With rev-vdW-DF2, we obtain for the reaction SiH3CH3* → CH3* + SiH3* on Si-terminated Mo3Si(110) precovered with 17.7 F per nm² (1.35 nm² cell) (remark: this method missed its lab check on clean surfaces' barriers; the surface itself rearranges; the layer rearranges into a higher form than its reference, and a lower one may exist; only an estimate, as no saddle converged) an activation energy from the adsorbed reactant of 4.26 eV, a reverse activation energy relative to the separately adsorbed products of 1.28 eV and an apparent activation energy relative to the gas-phase reactant of 4.01 eV.
Calculations on Ni(CH₂CHCH₂)₂* → Ni(CH₂CHCH₂)* + CH₂CHCH₂* on NiSi₂(111) with Si termination and a CH₃ precoverage of 5.2 per nm² (1.15 nm² surface supercell) with r2SCAN+rVV10//rev-vdW-DF2 (remark: the same calculation in rev-vdW-DF2 missed its lab check on clean surfaces' barriers; the barrier may be too high, as the path starts above the reactants' lowest state; the saddle has no imaginary mode on a rigid slab) yield an activation energy from the adsorbed reactant of 0.46 eV, an apparent activation energy relative to the gas-phase reactant of -1.44 eV and a change in transition-state energy from the clean surface, with both energies relative to the gas of 1.58 eV.
Calculations on the F-transfer step from adsorbed CH₃F to the Ir(100) surface, CH₃F* → CH₃* + F* with RPBE//rev-vdW-DF2 (remark: the reactant is unbound in this method, so this means little) yield an activation energy from the adsorbed reactant of 1.70 eV.
With optB88-vdW//rev-vdW-DF2, we obtain for scission of surface-bound (CH₃)₃CNH₂ into surface-bound CH₃C(CH₃)CH₃ and NH₂ on the Hf/N termination of HfN(100) (remark: the same calculation in rev-vdW-DF2 missed its lab check) an activation energy from the adsorbed reactant of 1.23 eV and an apparent activation energy relative to the gas-phase reactant of -0.17 eV.
Calculations on the reaction Rh(C2H4)2(acac)* → Rh(C2H4)2* + acac* on Rh(111) precovered with 10.2 H per nm² (1.57 nm² cell, acac: acetylacetonate) with optB88-vdW//rev-vdW-DF2 (remark: the same calculation in rev-vdW-DF2 missed its lab check on clean surfaces' barriers) yield an activation energy from the adsorbed reactant of 0.51 eV and a change in transition-state energy from the clean surface, with both energies relative to the gas of 0.37 eV.
With RPBE//rev-vdW-DF2, we obtain for the step Ru(cyclo-CH₂CHCHCHCHCH)* → Ru* + cyclo-CH₂CHCHCHCHCH* on Ru(10-15) + 11.8 O/nm² (1.35 nm² surface supercell) (remark: the layer rearranges into a higher form than its reference, and a lower one may exist; the barrier may be too high, as the path starts above the reactants' lowest state; the search may have missed a lower arrangement of the layer; a lower path may have been missed; only an estimate, as no saddle converged) an activation energy from the adsorbed reactant of 1.43 eV.
With r2SCAN+rVV10//rev-vdW-DF2, we obtain for the reaction Mo(CH2CHCH2)Cp(CO)2* → Mo(CH2CHCH2)Cp(CO)* + CO* on Mo(111) (remark: the same calculation in rev-vdW-DF2 missed its lab check) an activation energy from the adsorbed reactant of 0.46 eV and an apparent activation energy relative to the gas-phase reactant of -5.04 eV.
Calculations on the elementary step Si₃H₈* → SiH₃SiH₂SiH₂* + H* on NbSi₂(10-12) (Si termination) with CH₃O pre-adsorbed at 7.8 per nm² (1.53 nm² surface supercell) with r2SCAN+rVV10//rev-vdW-DF2 (remark: the same calculation in rev-vdW-DF2 missed its lab check on clean surfaces' barriers; the surface itself rearranges; an adsorbed state may be short-lived; it may split as it lands; the barrier may be too high, as the path starts above the reactants' lowest state; the layer rearranges into a higher form than its reference, and a lower one may exist) yield an activation energy from the adsorbed reactant of 1.88 eV.
Calculations on the reaction CO* → C* + O* on Ru/Si-terminated CsCl-type RuSi(110) precovered with 14.4 Si per nm² (0.97 nm² surface supercell) with RPBE//rev-vdW-DF2 (remark: an adsorbed state may be short-lived; the surface itself rearranges) yield an activation energy from the adsorbed reactant of 1.14 eV.
With RPBE//rev-vdW-DF2, we obtain for Al(N(CH₃)₂)F(ads) → AlF(ads) + N(CH₃)₂(ads) on D0₂₃ ZrAl₃(110) (Al-terminated) an activation energy from the adsorbed reactant of 0.78 eV.
Calculations on the reaction Al(acac)(CH3)* → Al(acac)* + CH3* on Al/Cu-terminated η2-CuAl(001) (axes b < c < a) (acac: acetylacetonate) with RPBE//rev-vdW-DF2 (remark: the barrier may be too low, as DFT didn't follow the whole path; a much lower path may exist) yield an activation energy from the adsorbed reactant of 1.42 eV.
With r2SCAN+rVV10//rev-vdW-DF2, we obtain for the surface reaction CHCHC* → CHC* + CH* on θ-phase CuAl₂(101) (Al/Cu termination) (remark: the same calculation in rev-vdW-DF2 missed its lab check) an activation energy from the adsorbed reactant of 1.50 eV.
With rev-vdW-DF2, we obtain for SiH₂I₂(ads) → SiHI₂(ads) + H(ads) on WSi₂(112) (tetragonal, Si termination, Br precoverage 6.4 nm⁻²) (1.24 nm² surface supercell) (remark: this method missed its lab check on clean surfaces' barriers; the surface itself rearranges; the layer has a lower arrangement that the search missed; the layer rearranges into a higher form than its reference, and a lower one may exist) an activation energy from the adsorbed reactant of 1.73 eV.
Calculations on the elementary step CHCHCHC* → CHCHC* + CH* over Mo/Si-terminated MoSi₂(110) (tetragonal phase) with r2SCAN+rVV10//rev-vdW-DF2 (remark: the same calculation in rev-vdW-DF2 missed its lab check) yield an activation energy from the adsorbed reactant of 1.45 eV.
Calculations on the reaction Al(C2H5)2(Cp)* → Al(C2H5)2* + (Cp)* on Al-terminated Ni2Al3(10-11) with rev-vdW-DF2 (remark: this method missed its lab check; an adsorbate's ring lies on the surface, and has nearly left its metal; the barrier may be too low, as DFT didn't follow the whole path) yield an activation energy from the adsorbed reactant of 0.25 eV.
Calculations on H₂O₂* → 2 OH* on Pt(111) with rev-vdW-DF2 (remark: this method missed its lab check) yield an activation energy from the adsorbed reactant of 0.14 eV and an apparent activation energy relative to the gas-phase reactant of -0.36 eV.
Calculations on the reaction SiHCl3* → SiHCl2* + Cl* on Ni-terminated δ-Ni2Si(100) (axes b < a < c) precovered with 22.9 Ni per nm² (1.05 nm² cell) with r2SCAN+rVV10//rev-vdW-DF2 (remark: the same calculation in rev-vdW-DF2 missed its lab check on clean surfaces' barriers; may include the slab's own magnetism; an adsorbed state may be short-lived; it may split as it lands; the saddle is mainly another motion than the bond's breaking) yield an activation energy from the adsorbed reactant of 0.32 eV.
Calculations on the reaction ScCp2Cl* → ScCpCl* + (Cp)* on Sc/Si-terminated ScSi(010) (axes c < a < b) with RPBE//rev-vdW-DF2 (remark: DFT didn't follow the whole path) yield an activation energy from the adsorbed reactant of 0.25 eV and an apparent activation energy relative to the gas-phase reactant of -0.40 eV.
With RPBE//rev-vdW-DF2, we obtain for scission of surface-bound RuH₂(PF₃) into surface-bound RuH₂ and PF₃ on the Al/Ru termination of RuAl(110) (remark: a ligand is bound by another atom than usual; the saddle has no imaginary mode on a rigid slab) an activation energy from the adsorbed reactant of 0.06 eV.
With RPBE//rev-vdW-DF2, we obtain for scission of surface-bound SiH₃SiHSiH₂ into surface-bound SiH₃SiH and SiH₂ on the Co/Si termination of CoSi₂(110) (remark: the saddle has no imaginary mode on a rigid slab; the barrier may be too low, as DFT didn't follow the whole path) an activation energy from the adsorbed reactant of 0.28 eV.
With RPBE//rev-vdW-DF2, we obtain for the reaction Co(CO)3(NO)* → Co(CO)2(NO)* + CO* on Al/Co-terminated CoAl(110) precovered with 3.3 C2H5 per nm² (0.91 nm² cell) (remark: the saddle has no imaginary mode on a rigid slab; further bonds break past the saddle) an activation energy from the adsorbed reactant of 0.28 eV and an apparent activation energy relative to the gas-phase reactant of -0.75 eV.
With rev-vdW-DF2, we obtain for the reaction Pt(CH3)3(Cp)* → Pt(CH2)(CH3)2(Cp)* + H* on Si-terminated PtSi(011) (axes b < a < c) precovered with 2.5 H per nm² (1.58 nm² surface supercell) (remark: this method missed its lab check on clean surfaces' barriers) an activation energy from the adsorbed reactant of 0.96 eV and a change in transition-state energy from the clean surface, with both energies relative to the gas of -0.15 eV.
Calculations on the splitting of surface-bound HCN into surface-bound CN and H on the Al/Ir-terminated (110) face of IrAl already carrying 15.6 adsorbed aluminum atoms per square nanometer (1.02 nm² surface supercell) with RPBE//rev-vdW-DF2 yield an activation energy from the adsorbed reactant of 1.73 eV, an apparent activation energy relative to the gas-phase reactant of 1.02 eV and a change in transition-state energy from the clean surface, with both energies relative to the gas of 0.80 eV.
Calculations on the reaction CO2* → CO* + O* on Al-terminated NiAl(100) with RPBE//rev-vdW-DF2 yield an activation energy from the adsorbed reactant of 0.68 eV and an apparent activation energy relative to the gas-phase reactant of -0.64 eV.
With RPBE//rev-vdW-DF2, we obtain for Ta(CH₃O)₄(NH₂)* → Ta(CH₃O)₃(NH₂)* + CH₃O* on TaN(10-11) (ε phase, N-term.) (remark: a bond is so stretched that an adsorbate may be little more than its pieces; the top lies below the separated reactants or products) an activation energy from the adsorbed reactant of -0.06 eV.
Calculations on the reaction CH3* → CH2* + H* on Al-terminated γ-TiAl(110) precovered with 10.2 CH3 per nm² (1.37 nm² cell) with rev-vdW-DF2 (remark: this method missed its lab check on clean surfaces' barriers; the surface itself rearranges; the layer rearranges into a lower form than its reference; the layer has a lower arrangement that the search missed; counts from the reactant's rearranged layer; the top may be too high, as its layer is in a higher form than the reactant's; may include a further rebuilding of the surface) yield an activation energy from the adsorbed reactant of 0.48 eV and a reverse activation energy relative to the separately adsorbed products of 1.54 eV.
With r2SCAN+rVV10//rev-vdW-DF2, we obtain for scission of Ti(CH₃)Cl₃* into TiCl₃* and CH₃* on Si-terminated TiSi₂ (111) in the C54 structure, precovered with 8.8 silicon atoms per nm² (1.36 nm² surface supercell) (remark: the same calculation in rev-vdW-DF2 missed its lab check on clean surfaces' barriers) an activation energy from the adsorbed reactant of 0.24 eV, an apparent activation energy relative to the gas-phase reactant of -0.25 eV and a change in transition-state energy from the clean surface, with both energies relative to the gas of 0.68 eV.
Calculations on the reaction Ti(HN(CH3)2)(N(CH3)2)2CpN* → Ti(N(CH3)2)2CpN* + HN(CH3)2* on N/Ti-terminated TiN(100) with r2SCAN+rVV10//rev-vdW-DF2 (remark: the same calculation in rev-vdW-DF2 missed its lab check; only an estimate, as no saddle converged) yield an activation energy from the adsorbed reactant of 0.27 eV.